Simulation summary

Compound	Symmetry	Method	Result
orthorhombic SrYAgS₃	Cmcm	DFT-r2SCAN	electron density of states mass 0.83 m_e; effective density of conduction states at 300 K 1.9e+19 per cm³; distance to the next conduction band 0.21 eV; hole mass 1.1 m_e; hole density of states mass 1.5 m_e; effective density of valence states at 300 K 4.8e+19 per cm³
rhombohedral AgAu₃S₂	R3̄m	r2SCAN+rVV10	volume 22.7 Å³ per atom
RbKNbBr6	P-31c	r2SCAN+rVV10	electron effective mass 8.30 electron masses
tetragonal CaNiGeH	P4/nmm	DFT-r2SCAN	wavelength (dip in reflectance) 480 nm; reflectance (dip in reflectance) 31 %